Computed values

| Crystal | Space group | Theory | HSE06 mean hole effective mass m<sub>h</sub>* [m₀] |
|---|---|---|---|
| ZnInON | #29 | HSE06 with spin-orbit coupling where it matters, averaged at 300 K, over all directions | 2.07 |